DFT results

compound & system & theory & remark & result \\
\hline
amorphous In-Ga-Zn oxide (In:Ga:Zn = 3:1:2) & O atom (bonded to 2 In and 2 Zn; 2.67 Å from the defect) at an O vacancy (charge 0; the missing O was bonded to 3 In and 1 Ga; nearest metals In at 1.9 Å, In at 2.1 Å, In at 2.3 Å, Ga at 2.9 Å and Zn at 3.3 Å) & HSE06 on r2SCAN geometries & such values missed their lab check; a learned potential made the glass & quadrupole coupling C_Q of ¹⁷O 2.41 MHz \\
a-InGaZnO (In:Ga:Zn = 2:3:1) & O atom (bonded to 3 Ga; 3.60 Å from the defect) at interstitial H (charge -1; as a hydroxyl; nearest metals In at 2.3 Å, Ga at 2.5 Å, Ga at 2.6 Å, Ga at 2.7 Å and Zn at 3.0 Å) & DFT (r2SCAN) & such values missed their lab check; a learned potential made the glass; metals trap two of the electrons, and in HSE06 such forms are almost never as stable as charge +1; includes a lasting rearrangement of the glass & quadrupole coupling C_Q of ¹⁷O 4.56 MHz; field-gradient asymmetry η 0.57 \\